Computed values

ωB97M-V//r2SCAN+rVV10 gives the reaction O-H* + Ru(EtCp)2 → O-Ru(EtCp)* + EtCpH (Ru(EtCp)2 = bis(ethylcyclopentadienyl)ruthenium) at a full inhibitor layer of 2,2,6,6-tetramethyl-3,5-heptanedione (enol) (bound by Hthd + OH* → C11H19O2* + H2O; 1.4 per nm²), less one molecule per cell, on amorphous SiO2 with 4.1 OH per nm² (1.45 nm² cell) (remark: not checked against measurements; one patch of a glass that a learned potential made; the slab has a lower form) an apparent barrier (transition state vs. separated reactants) of 0.83 eV, a surface reaction barrier starting from the adsorbed state of 1.94 eV, a ΔE_rxn (separated reactants → adsorbed products) of -0.11 eV and an overall reaction energy, separated reactants to separated products of 1.78 eV. HSE06 predicts that the point defect Au(i) in beta-Si3N4 in P63/m (remark: a lower state may be missing; this method missed its lab check) has a highest thermodynamically stable charge state of 1 e and a minimum stable charge state of -1 e. ωB97M-V/SMD//B3LYP-D4 predicts that Ga-N bond breaking by HF(aq) in GaN modeled as a Ga(OH)2(H2O)-NH2 cluster (3 additional explicit water molecules, 1 M etchant, pathway in which the metal first binds the incoming group) (remark: this method missed its lab check; the metal has fewer neighbors than in many solids, so may react far more easily than its film; the metal may hold too few waters; ωB97M-V's barriers on metals are below measured ones) has a gas-phase ΔE_el part of the activation Gibbs energy at 25 °C of 21.9 kJ mol⁻¹, an implicit solvation contribution to the free energy barrier at 25 °C of 23.9 kJ mol⁻¹, a ΔZPE‡ at 25 °C of -5.9 kJ mol⁻¹, a thermal enthalpy term in the activation free energy at 25 °C of -1.0 kJ mol⁻¹ and an entropy correction (-TΔS) to the Gibbs activation energy at 25 °C of 2.4 kJ mol⁻¹. r2SCAN gives Pca2₁ ZrO2 with 6.25% Co on cation sites, compensated by vacancies on 3.12% of O sites (no applied stress, Zr30Co2O62 quasirandom supercell (one configuration), homogeneous reversal via polar-spacer layer interchange) (remark: not checked against measurements) an energy barrier to polarisation reversal, ΔE_b of 45.1 meV per formula unit, an energy difference between the reversed and initial states at fixed dopant positions of 40.8 meV per formula unit and a spontaneous polarization P_s (half the switched charge along c) of 43.0 μC cm⁻². rev-vdW-DF2 gives surface decomposition of CH3CHCH2* to CH2CHCH2* + H* on the Si termination of NiSi2(111) (remark: this method missed its lab check) an E_a from the adsorbed reactant of 0.86 eV and a transition-state energy referenced to the vapour-phase reactant of -0.21 eV. r2SCAN ΔSCF gives the nearest metal to an H on metal at interstitial H (charge -1) in amorphous Ga-Zn-O with Ga:Zn = 1:2 (remark: not checked against measurements; a learned potential made the glass; some sites include a lasting rearrangement of the glass; most sites probably have a lower form) a Zn 2p binding energy shift scatter (1σ, 6 sites where the selected atom is Zn) of 0.35 eV. HSE06 predicts that amorphous InGaZnO4 containing one interstitial O2 molecule (at a site beside a void where it rests at charge 0 as a triplet O2 molecule, with O bonded to Zn at 2.47 Å, and O bonded to In at 2.52 Å, In at 2.59 Å) (remark: a learned potential made the glass; not checked against measurements, and a related check on crystals missed; one site in one model) has a transition level (0/−2) below E_c of 0.79 eV, an acceptor level (0/−1) below E_c of 0.93 eV and a double acceptor level (−1/−2) below E_c of 0.64 eV. optB88-vdW//r2SCAN+rVV10 predicts that the reaction [C4H9S]* + Hf(MeCp)2Me(OMe) → Me* + [C4H9S]Hf(MeCp)2(OMe) (Hf(MeCp)2Me(OMe) = methoxo(methyl)bis(methylcyclopentadienyl)hafnium) at a full inhibitor layer of butanethiol (bound by BuSH + OH* → C4H9S* + H2O; 3.3 per nm²), less one molecule per cell, on OH-terminated amorphous HfO2 (6.7 OH nm⁻²) (cell footprint 1.19 nm²) (remark: not checked against measurements; one patch of a glass that a learned potential made) has an apparent barrier (transition state vs. separated reactants) of 0.29 eV, a surface reaction barrier starting from the adsorbed state of 1.49 eV, a ΔE_rxn (separated reactants → adsorbed products) of 0.22 eV and an overall reaction energy, separated reactants to separated products of 1.58 eV.